ωB97X-D3(BJ) gives the reactant-side complex (gas-phase ligand exchange, AlH(CH3)2 + Zn(C2H5)2 → Al(C2H5)(CH3)2 + ZnH(C2H5)) (spin multiplicity 1) an entropy at 298 K and 1 bar relative to the separated reactants of -180.7 J/(mol K), a Al-Zn distance (additional bond between the two reactants) of 2.51 Å, a Al-Zn Mayer bond order (additional bond between the two reactants) of 0.16, a C-Zn distance (additional bond between the two reactants) of 2.61 Å, a C-Zn Mayer bond order (additional bond between the two reactants) of 0.15 and a total Hirshfeld charge on the first reactant's atoms of -0.19 e.
PBEsol + dilute-defect thermodynamics with r²SCAN vibrations predicts that a vacancy on the platinum sublattice in cubic Al1 Pt1 (space group P213, no. 198) (remark: the same calculation in r2SCAN missed its lab check on diffusion in compounds) has a log10 of the equilibrium concentration per lattice site at 400 °C (stoichiometric crystal) of -11.0, a log10 of the equilibrium concentration per lattice site at 400 °C (0.2 at.% excess Al) of -4.8 and a log10 of the equilibrium concentration per lattice site at 400 °C (0.2 at.% excess Pt) of -15.3.
transition-state theory on r²SCAN-D4//PBE0-D3(BJ) with Lindemann falloff predicts that the gas-phase reaction SiCl3N(C(CH3)(NCH(CH3)2))(CH(CH3)2) → CH3CH(CH3)NC(CH3)NC(CH3)CH3 + SiHCl3 (remark: the same calculation in ωB97M-V missed its lab check on main-group rates) has a log10 of the rate constant in s⁻¹ (300 °C, in 100 Pa of N2) of -5.1.
HISS gives a sulfur dopant on an oxygen site in alpha-Al2O3 (space group R-3c, no. 167) (total magnetization (μB): 0 for q = +4, 1 for q = +3) (remark: it has rearranged away from the named sites; one charge is never the lowest (negative U); an unsure charge correction; this method missed its lab check) a transition level above valence band (+4/+3) of 4.37 eV and a transition level below conduction band (+4/+3) of 5.07 eV.
DFT-r2SCAN gives an O atom (bonded to 2 In, 1 Ga and 1 Zn; 3.57 Å from the defect) at interstitial H (charge -1; as a hydroxyl; nearest metals In at 2.3 Å, Zn at 2.5 Å, In at 2.6 Å, Zn at 2.8 Å and In at 2.9 Å) in amorphous multicomponent oxide with In, Ga and Zn cations in a mole ratio of 4:2:3 (remark: not checked against measurements; a learned potential made the glass; metals trap two of the electrons, and in HSE06 such forms are almost never as stable as charge +1; includes a lasting rearrangement of the glass; without the cell's charged background, about 0.2 eV higher per unit of positive charge; with the core hole its sign may differ) an initial-state O 1s binding-energy shift (relative to its element's mean in the defect-free film) of 0.09 eV and an initial-state O 1s binding-energy shift (relative to the same atom without the defect) of -0.10 eV.
HSE06 (relaxed in HSE06) predicts that N on O's site in amorphous In-Ga-Zn oxide (In:Ga:Zn = 1:4:1) (at an O site originally bonded to Ga at 1.87 Å, Ga at 2.10 Å, In at 2.18 Å) (remark: a learned potential made the glass; not checked against measurements, and a related check on crystals missed; the RPA puts such levels lower in energy; one site in one model) has a transition level below conduction band (+1/-1) of 0.97 eV.
DFT-r2SCAN predicts that an O atom (bonded to 1 Ga and 2 Zn; 2.62 Å from the defect) at an O vacancy holding one H (charge +1; as H on metal; the missing O was bonded to 1 In, 1 Ga and 2 Zn; nearest metals Zn at 2.1 Å, Ga at 2.1 Å, In at 2.1 Å, Zn at 2.3 Å and Zn at 3.3 Å) in a-InGaZnO4 (remark: not checked against measurements; a learned potential made the glass; without the cell's charged background, about 0.2 eV higher per unit of positive charge; with the core hole its sign may differ) has an initial-state O 1s binding-energy shift (relative to its element's mean in the defect-free film) of -0.67 eV and an initial-state O 1s binding-energy shift (relative to the same atom without the defect) of 0.07 eV.
LDA on r²SCAN+rVV10 geometries predicts that the (10-10)-plane 180° domain wall of wz-LiI (m-plane IDB*, +3% basal-plane biaxial strain) (remark: not checked against measurements) has a wall energy of 20.1 mJ/m² and a barrier for the whole wall to move one step of 42.4 mJ/m².
scalar-relativistic r²SCAN gives the isolated neutral Ar–Cs diatomic system (lowest electronic state found, head-on collision, vs. center-of-mass energy) (remark: not checked against measurements) a distance of closest approach (at 1 eV) of 2.641 Å, a distance of closest approach (at 3 eV) of 2.311 Å, a distance of closest approach (at 10 eV) of 1.927 Å, a distance of closest approach (at 30 eV) of 1.563 Å, a distance of closest approach (at 100 eV) of 1.186 Å and a distance of closest approach (at 300 eV) of 0.874 Å.
r²SCAN + transition-state theory with r²SCAN vibrations gives the palladium vacancy defect on the (10-11)-oriented surface of Fe2P-type Pd2Si terminated by Pd atoms (lowest-energy termination, no surface reconstruction) (remark: this method missed its lab check on pure metals' adatoms; the vibrations may not be converged with the k-points; a lower path may exist; the crystal distorts easily, so it may depend on the cell; may be far off, as the crystal is nearly unstable; the path runs obliquely to this direction) a log10 of the defect's own diffusion coefficient in cm²/s at 300 °C (across [010]) of -15.9, a log10 of the surface mass-transport diffusivity δD in cm³/s at 100 °C (across [010], stoichiometric crystal) of -37.2, a log10 of the surface mass-transport diffusivity δD in cm³/s at 300 °C (across [010], stoichiometric crystal) of -27.4 and a log10 of the surface mass-transport diffusivity δD in cm³/s at 400 °C (across [010], stoichiometric crystal) of -24.7.
ωB97X-D3(BJ) gives the exit-channel complex of the gas-phase WO2Cl2 + AlI3 → WO2ClI + AlClI2 ligand exchange (spin multiplicity 1) an entropy at 298 K and 1 bar relative to the separated reactants of -177.0 J/(mol K), a O-Al distance (additional bond between the two reactants) of 1.84 Å, a O-Al Mayer bond order (additional bond between the two reactants) of 0.71 and a total Hirshfeld charge on the first reactant's atoms of -0.03 e.
transition-state theory on HSE06-D3(BJ)//r²SCAN+rVV10 gives the etch step *NH + HBr(g) → Br (on 1 Al) + *NH-H (HBr splitting its H-Br bond; once the site has reacted with 1 HBr) on adsorbate-free AlN(10-10) (0.93 nm² supercell) (remark: not checked against measurements) a log10 of the rate constant of crossing the barrier in s⁻¹ (from the adsorbed state, 25 °C) of 7.0, a log10 of the rate constant of crossing the barrier in s⁻¹ (from the adsorbed state, 250 °C) of 9.3 and a log10 of the rate constant of crossing the barrier in s⁻¹ (from the adsorbed state, 600 °C) of 10.5.
DFT (LDA) predicts that rutile TiO2 with 1 Al for Ti and 1 interstitial H in 8 formula units (lowest arrangement found, (110) film at +2% biaxial strain, space group P1, the ideal rutile cell's axes a ≤ b, single domain at 0 K and fixed strain) (remark: the same calculation in r2SCAN+rVV10 missed its lab check; the cell is polar, so this may be a frozen ferroelectric's response; undoped rutile TiO2 comes out much too soft) has a mean static permittivity of 163, a static permittivity normal to the film of 81.2, a static permittivity along a of 87.9, a static permittivity along b of 93.7 and a static permittivity along c of 309.
ωB97X-D3(BJ) predicts that gaseous CuBr (name: copper monobromide) has a Cu-Br distance of 2.210 Å.
transition-state theory on optB88-vdW//r²SCAN+rVV10 gives the reaction [C2H5O]* + Hf(NMe2)4 → NMe2* + [C2H5O]Hf(NMe2)3 (Hf(NMe2)4 = tetrakis(dimethylamido)hafnium) at a full inhibitor layer of ethanol (bound by EtOH + OH* → C2H5O* + H2O; 4.1 per nm²), less one molecule per cell, on amorphous TiO2 with 4.1×10¹⁴ OH/cm² (A = 1.46 nm², P = 10 Pa) (remark: not checked against measurements; in the adsorbed product the ligand only bridges to the surface; one patch of a glass that a learned potential made; with estimated vibrations) a Arrhenius activation energy of desorption of the gaseous product (250 °C) of 1.67 eV and a log10 of the rate constant of desorption of the gaseous product in s⁻¹ (250 °C) of 6.0.
detailed balance with unit sticking on rev-vdW-DF2 predicts that HI(ads) on nitrogen-terminated ε-TaN(10-11) (remark: this method missed its lab check on binding energies; some starts fell apart, so it may be short-lived) has a log10 of the desorption rate constant in s⁻¹ (200 °C) of 3.5, a log10 of the desorption rate constant in s⁻¹ (300 °C) of 5.5 and a log10 of the desorption rate constant in s⁻¹ (400 °C) of 6.9.
optB88-vdW//rev-vdW-DF2 gives the orthorhombic Pt1 Si1(102) surface (space group Pnma, no. 62) (outer planes as cut: Si/Si/Pt/Si at depths of 0.0/0.1/0.3/0.4 Å, axes: 5.7 × 3.6 × 6.0 Å) (remark: not checked against measurements) a surface energy (at mid-range chemical potentials) of 1.83 J/m2.
rev-vdW-DF2//r²SCAN+rVV10 gives Si2H6 adsorbed on clean p(2×2)-reconstructed Si0.5Ge0.5(100) surface with asymmetric dimers (1.22 nm² surface unit cell) (remark: not checked against measurements; one random arrangement of the alloy) a molecular adsorption energy (negative if bound) of -0.53 eV.
HISS predicts that the sodium interstitial in quartz (SiO2) (space group P3221, no. 154) (total magnetization (μB): 0 for q = +1, 1 for q = 0) (remark: one charge is never the lowest (negative U)) has a mass-weighted displacement ΔQ between the charge states (+1/0) of 7.54 amu^½ Å and a largest displacement of an atom between the charge states (+1/0) of 0.79 Å.
DFT-r2SCAN predicts that interstitial O in a non-crystalline In-Ga-Zn mixed oxide (In:Ga:Zn = 2:1:3 by moles of metal) (at a site where it rests at charge 0 as a peroxide ion, with O bonded to Zn at 1.99 Å, Zn at 2.01 Å, Zn at 2.41 Å, and O bonded to Zn at 2.05 Å, Zn at 2.18 Å, In at 2.27 Å) (remark: a learned potential made the glass; not checked against measurements, and a related check on crystals missed; the RPA puts such levels lower in energy; one site in one model; includes a lasting rearrangement of the glass) has a transition level below conduction band (0/-2) of 0.39 eV.
DFT (LDA) predicts that wurtzite Al0.75Sc0.25N with O on 6.25% of the anion sites and compensating vacancies on 2.08% of the cation sites ((0001) film at 0% biaxial strain, one quasi-random Al35Sc12N45O3 cell, single domain) (remark: the same calculation in r2SCAN+rVV10 missed its lab check) has a piezoelectric constant d33,f of a clamped film (along its normal) of 9.66 pm/V.
transition-state theory on HSE06-D3(BJ)//r²SCAN+rVV10 with a ωB97M-V cluster correction gives the etch step (*Si)SiBr3 + HCl(g) → *SiH + SiBr3Cl(g) (HCl breaking the last Si-Si back bond) on hydrogen-terminated silicon (111) with one Si-H bond per top-layer atom (1.15 nm² supercell) (remark: r2SCAN+rVV10 missed its lab check on barriers) a log10 of the rate of crossing the barrier in s⁻¹ (from the gas at 1 Torr, per free site, 25 °C) of -35.0, a log10 of the rate of crossing the barrier in s⁻¹ (from the gas at 1 Torr, per free site, 250 °C) of -18.8, a log10 of the rate of crossing the barrier in s⁻¹ (from the gas at 1 Torr, per free site, 600 °C) of -10.0, a log10 of the rate constant of crossing the barrier in s⁻¹ (from the adsorbed state, 25 °C) of -29.3 and a log10 of the rate constant of crossing the barrier in s⁻¹ (from the adsorbed state, 250 °C) of -11.8.
r²SCAN+rVV10//rev-vdW-DF2 gives adsorbed BHN(C(CH3)(NCH(CH3)2))(CH(CH3)2) on cobalt (0001) (remark: the same calculation in rev-vdW-DF2 missed its lab check; its magnetic state may differ from rev-vdW-DF2's) a formation energy (against BH3(g), NH3(g), CH4(g) and H2(g)) of 4.21 eV.
ωB97M-V//ωB97X-D3(BJ) predicts that gaseous InHPh (name: hydrido(phenyl)indium) (remark: not checked against measurements) has an adiabatic ionization energy of 6.12 eV.